DFT results

AlTcTh [#62] by DFT (r2SCAN) → plasma frequency 2.28 eV, rms Fermi velocity 3.12 ×10⁵ m/s, resistivity times mean free path 31.2 ×10⁻¹⁶ Ω m², lowest plasma frequency 1.86 eV, highest plasma frequency 2.61 eV, resistivity times mean free path along best axis 24.4 ×10⁻¹⁶ Ω m²
Mo6GaGe [Pm-3] by DFT (r2SCAN) → plasma frequency 5.14 eV, rms Fermi velocity 5.46 ×10⁵ m/s, resistivity times mean free path 10.6 ×10⁻¹⁶ Ω m²
PtIr2Rh5 [#139] by DFT (r2SCAN) → plasma frequency 7.79 eV, rms Fermi velocity 5.46 ×10⁵ m/s, resistivity times mean free path 4.74 ×10⁻¹⁶ Ω m², lowest plasma frequency 7.18 eV, highest plasma frequency 8.08 eV, resistivity times mean free path along best axis 4.42 ×10⁻¹⁶ Ω m²
Rh2TiHf [#123] by DFT (r2SCAN) → plasma frequency 5.68 eV, rms Fermi velocity 4.10 ×10⁵ m/s, resistivity times mean free path 6.89 ×10⁻¹⁶ Ω m², lowest plasma frequency 5.10 eV, highest plasma frequency 6.70 eV, resistivity times mean free path along best axis 5.10 ×10⁻¹⁶ Ω m²
YRh5Si2 [Immm] by DFT (r2SCAN) → plasma frequency 4.22 eV, rms Fermi velocity 4.39 ×10⁵ m/s, resistivity times mean free path 12.8 ×10⁻¹⁶ Ω m², lowest plasma frequency 3.66 eV, highest plasma frequency 4.49 eV, resistivity times mean free path along best axis 11.4 ×10⁻¹⁶ Ω m²
Al2ZnCa2 [#71] by DFT (r2SCAN) → plasma frequency 4.27 eV, rms Fermi velocity 6.06 ×10⁵ m/s, resistivity times mean free path 17.4 ×10⁻¹⁶ Ω m², lowest plasma frequency 2.84 eV, highest plasma frequency 4.96 eV, resistivity times mean free path along best axis 13.2 ×10⁻¹⁶ Ω m²
ZnPd4Sr2As3 [#115] by DFT (r2SCAN) → plasma frequency 4.01 eV, rms Fermi velocity 5.02 ×10⁵ m/s, resistivity times mean free path 16.4 ×10⁻¹⁶ Ω m², lowest plasma frequency 3.05 eV, highest plasma frequency 4.41 eV, resistivity times mean free path along best axis 13.4 ×10⁻¹⁶ Ω m²
In3Rh [#62] by DFT (r2SCAN) → plasma frequency 3.89 eV, rms Fermi velocity 5.42 ×10⁵ m/s, resistivity times mean free path 19.3 ×10⁻¹⁶ Ω m², lowest plasma frequency 3.80 eV, highest plasma frequency 4.01 eV, resistivity times mean free path along best axis 17.2 ×10⁻¹⁶ Ω m²
Co2Ni7 [P-31m] by DFT (r2SCAN) → plasma frequency 6.32 eV, rms Fermi velocity 4.09 ×10⁵ m/s, resistivity times mean free path 7.53 ×10⁻¹⁶ Ω m², lowest plasma frequency 6.00 eV, highest plasma frequency 6.48 eV, resistivity times mean free path along best axis 6.75 ×10⁻¹⁶ Ω m²
Ra2SrN2 [P-3m1] by r²SCAN+rVV10 → plasma frequency 0.45 eV, rms Fermi velocity 2.29 ×10⁵ m/s, resistivity times mean free path 832 ×10⁻¹⁶ Ω m², lowest plasma frequency 0.27 eV, highest plasma frequency 0.52 eV, resistivity times mean free path along best axis 665 ×10⁻¹⁶ Ω m²
GaV3C [#63] by DFT (r2SCAN) → plasma frequency 2.65 eV, rms Fermi velocity 2.46 ×10⁵ m/s, resistivity times mean free path 18.7 ×10⁻¹⁶ Ω m², lowest plasma frequency 2.05 eV, highest plasma frequency 2.94 eV, resistivity times mean free path along best axis 15.5 ×10⁻¹⁶ Ω m²
Pt2Pd3Mg [#11] by DFT (r2SCAN) → plasma frequency 4.90 eV, rms Fermi velocity 3.98 ×10⁵ m/s, resistivity times mean free path 9.37 ×10⁻¹⁶ Ω m², lowest plasma frequency 3.54 eV, highest plasma frequency 6.28 eV, resistivity times mean free path along best axis 6.15 ×10⁻¹⁶ Ω m²
Na2Cr2As2H [I4/mmm] by DFT (r2SCAN) → plasma frequency 2.76 eV, rms Fermi velocity 6.72 ×10⁵ m/s, resistivity times mean free path 43.5 ×10⁻¹⁶ Ω m², lowest plasma frequency 0.05 eV, highest plasma frequency 3.38 eV, resistivity times mean free path along best axis 29.0 ×10⁻¹⁶ Ω m²
RhPtZn2 [Fm-3m] by DFT (r2SCAN) → plasma frequency 6.02 eV, rms Fermi velocity 7.97 ×10⁵ m/s, resistivity times mean free path 12.1 ×10⁻¹⁶ Ω m²
Ti4CoNiAs2 [Pm] by DFT (r2SCAN) → plasma frequency 2.36 eV, rms Fermi velocity 2.32 ×10⁵ m/s, resistivity times mean free path 22.5 ×10⁻¹⁶ Ω m², lowest plasma frequency 2.02 eV, highest plasma frequency 2.60 eV, resistivity times mean free path along best axis 18.8 ×10⁻¹⁶ Ω m²
ZnPtPd6 [#123] by DFT (r2SCAN) → plasma frequency 4.98 eV, rms Fermi velocity 3.21 ×10⁵ m/s, resistivity times mean free path 8.09 ×10⁻¹⁶ Ω m², lowest plasma frequency 4.95 eV, highest plasma frequency 4.99 eV, resistivity times mean free path along best axis 7.97 ×10⁻¹⁶ Ω m²